Compound & System & Functional & Remark & Result \\
\hline
amorphous Al2O3 with 7.2 OH per 100 Å² of surface & reaction O-[C5H15N2Si]* + MoO2Cl2 → O-MoO2Cl* + [C5H15N2Si]Cl at a full inhibitor layer of tris(dimethylamino)(methyl)silane (bound by SiMe(NMe2)3 + H* → SiC5H15N2* + C2H7N; 1.8 per nm²), less one molecule per cell,, cell footprint 1.11 nm² & r²SCAN+rVV10 & an unconfirmed saddle; one patch of a glass that a learned potential made; the slab has a lower form & Si–Cl distance between the reacting atoms in the transition state 2.14 angstrom; Mo–O distance between the reacting atoms in the transition state 1.89 angstrom; Si–O distance between the reacting atoms in the transition state 2.15 angstrom; Mo–Cl distance between the reacting atoms in the transition state 3.26 angstrom \\
gas-phase reaction GaBr3 → GaBr2 + Br & - & a collision-limit estimate on r²SCAN-D4//PBE0-D3(BJ) & not checked against measurements & log10 of the upper limit to the high-pressure-limit rate constant (s⁻¹) at 200 °C -19.6; log10 of the upper limit to the high-pressure-limit rate constant (s⁻¹) at 300 °C -13.2; log10 of the upper limit to the high-pressure-limit rate constant (s⁻¹) at 400 °C -8.7 \\